We ran r²SCAN on decohesion between adjacent (11-20) planes in hexagonal MoC (P-6m2) (WC-type structure) (remark: this method missed its lab check; leaves out plastic flow and lattice trapping) and found that its mode I critical stress intensity factor from the Griffith criterion, minimized over crack-front directions is 2.03 MPa m^0.5 and its mode I critical stress intensity factor from the Griffith criterion, maximized over crack-front directions is 2.15 MPa m^0.5.
When decohesion between adjacent (10-10) planes in trigonal SiO2 (P3_121) (α-quartz structure) is calculated with r²SCAN (remark: this method missed its lab check; the slab may have begun to change phase, so it may depend on the thickness; may depend on the slab's thickness; leaves out plastic flow and lattice trapping), the mode I critical stress intensity factor from the Griffith criterion, minimized over crack-front directions is 0.389 MPa m^0.5 and the mode I critical stress intensity factor from the Griffith criterion, maximized over crack-front directions is 0.42 MPa m^0.5.